Calculated properties

Q: What does r2SCAN+rVV10 give for CuAuAsP₃ (#2)?
A: The theoretical density is 6.66 g cm⁻³, the energy relative to competing phases is 65 meV/atom and the cohesive energy is 3.67 eV/atom.

Q: What does r²SCAN give for Ti₃GeN₂ (#194)?
A: The electron-phonon resistivity at 300 K along the direction of highest conductivity is 41.05 μΩ cm.

Task: estimate the HSEsol result for Cu₃Sn₂Si₃P₆ (#217).
Answer: V/N 17.6 Å3/atom

Task: estimate the r2SCAN+rVV10 result for ordered SnSb₀.₅As₁.₅(011̄1) surface (#164) (remark: perhaps lowered by a distortion).
Answer: γ_surf 0.53 J/m2

Q: What does r2SCANh give for HfGeO₄ (#63)?
A: The E_f is -2.69 eV/atom.

Task: estimate the r2SCAN+U result for Ni₃GeO₅ (#162).
Answer: bulk modulus 111 GPa

Task: estimate the HSE06, on the structure from r2SCAN+U, of the electrons alone, at long wavelengths result for Gd₂CuTiO₆ (#14).
Answer: refractive index n 2.201 and birefringence 0.061

Task: estimate the HSE result for InGa2As3 (I-4m2).
Answer: calculated min. direct gap 0.91 eV

Task: estimate the r²SCAN result for Ru4Si3 (I4/mmm).
Answer: modulus of rigidity 129 GPa and elastic modulus (E) 336 GPa

Q: What does GGA-PBEsol give for Lu4Sc4OsIr7 (P-43m)?
A: The V/N is 17.1 Å3/atom.

Q: What does r2SCAN+rVV10 give for LuScO₃(011̄2) surface (#148)?
A: The ionization energy is 5.19 eV.

Task: estimate the r²SCAN result for LiZrNiIn (#216).
Answer: modulus of rigidity 75 GPa and elastic modulus (E) 184 GPa

When LiTaO3 (R3c) is measured, the electronic permittivity is 4.497 (single crystal, in the basal plane, 300 K, polarized infrared reflectivity).
Q: What does HSE06, on the structure from r2SCAN give for LiTaO₃ (#52)?
A: The ion-clamped dielectric constant from the HSE06 hybrid functional is 3.98.

Task: estimate the perturbation theory (r2SCAN) result for Na₃HTe (#194).
Answer: high-frequency dielectric constant used as input to AMSET 4.3

Task: estimate the DD-RSH-CAM with spin-orbit coupling result for Cd2Ge2Te3Se (R3m).
Answer: calculated E_gap 1.26 eV

Q: What does r²SCAN give for GdAu₃O₆ (#2)?
A: The E_f is -1.09 eV/atom.

Q: What does r2SCAN+rVV10 give for SbI₄ (#215)?
A: The total magnetic moment per atom is 0.00 μ_B/atom.

Q: What does r²SCAN give for Sc₅Ge₃ (#193)?
A: The bulk modulus is 91 GPa.

Q: What does r²SCAN give for Ca₇Si₃O (#63)?
A: The theoretical density is 2.22 g cm⁻³, the energy relative to competing phases is 120 meV/atom and the cohesive energy is 3.78 eV/atom.

Task: estimate the r2SCAN+rVV10 result for In16O19F5 (P1).
Answer: modulus of rigidity 43 GPa and elastic modulus (E) 116 GPa

Task: estimate the r2SCAN+U result for PbHfV₂O₈ (#14).
Answer: bulk modulus 112 GPa

Task: estimate the r²SCAN result for LaNiSb (#216).
Answer: E_f -0.94 eV/atom

Q: What does r²SCAN give for LiY₂Mg₂AlB₁₂(104) surface (#26)?
A: The γ_surf is 1.96 J/m2.

Q: What does r²SCAN give for Ra₂ZrSi₂O₈ (#100) (temperature: 300)?
A: The maximum directional lattice thermal conductivity at 300 K from the Boltzmann transport equation with r2SCAN is 1.24 W/mK, the average lattice thermal conductivity κ_L at 300 K without isotope scattering (Boltzmann transport equation, r2SCAN) is 1.03 W/mK, the fractional four-phonon contribution to the inverse lifetime of heat-carrying phonons at 300 K from Boltzmann transport theory at the r2SCAN level is 20.8 %, the κ-weighted median phonon MFP (r2SCAN, BTE, 300 K) is 1.3 nm, the phononic thermal conductivity κ_ph parallel to the crystallographic a axis at 300 K from the BTE at the r2SCAN level is 1.24 W/mK and the κ_L along b at 300 K (r2SCAN, phonon BTE) is 1.24 W/mK.

Task: estimate the r2SCAN+rVV10 result for BiZn₄Sb₇O₁₆ (#1).
Answer: modulus of rigidity 15 GPa and elastic modulus (E) 40 GPa

Task: estimate the LDA result for NaPt2Si2 (I4/mmm).
Answer: V/N 17.0 Å3/atom

Task: estimate the r2SCAN with the gap of G0W0@r2SCAN, with independent particles result for LiBa₂GaP₂Se (#119) (gap: G0W0, wavelength: 248, period: 100, width: 30, height: 150).
Answer: 248 nm refractive index (RI) of the film 2.96 and extinction coefficient k of the film at 248 nm 1.83

Q: What does r²SCAN give for Y₂CoAl₈ (#123) (spin-orbit: if heavy)?
A: The 300 K resistivity of 8-nm-wide square nanowires from r2SCAN, corrected for spin-orbit interaction where applicable is 21.9 μΩ cm.

Task: estimate the r²SCAN result for SrHg₃Ti₄O₁₂ (#146).
Answer: bulk modulus 153 GPa

Task: estimate the DD-r2SCANH with spin-orbit coupling result for MoNS (#194).
Answer: calculated E_gap 1.84 eV

Q: What does r2SCAN+U give for NaCu₂VO₄ (#121)?
A: The bulk modulus is 91 GPa.

Task: estimate the r²SCAN result for the (102) surface of stannite Cu2CdSiTe4 (I-42m).
Answer: γ_surf 0.38 J/m2